crystal & symmetry & system & theory & remark & a$_{iso}$(⁹¹Zr) [MHz] \\
\hline
monoclinic ZrO2 & P21/c & Cl on O's site next to Sc on Zr's site, charge -1, spin 1/2, on the O site with 3 Zr at a mean 2.09 Å, about C1 symmetry, nucleus: Zr with 6 O at 2.11 to 2.28 Å and 1 Cl at 2.44 Å, with the most spin & PBEsol on HSE06 geometries & hardly checked against measurements for such a metal; much of the isotropic part may be the PAW potential's error; the isotropic part is numerically unsure by about 3 MHz; the orbital term is left out, and may be large; the isotropic part lacks core polarization & 32.9 \\
HfZrO4 & Pc & F on O's site next to N on O's site, polar orthorhombic phase, Hf and Zr in alternate (001) planes, charge +1, spin 1/2, on the O site with 1 Hf and 2 Zr at a mean 2.11 Å and the O site with 2 Hf and 1 Zr at a mean 2.11 Å, about C1 symmetry, nucleus: Zr with 6 O at 2.03 to 2.30 Å and 1 N at 2.22 Å, 2.22 Å from the atom with the most spin & PBEsol on HSE06 geometries & this charge is never the stable one; the isotropic part is numerically unsure by about 3 MHz; the isotropic part lacks core polarization & 7.93 \\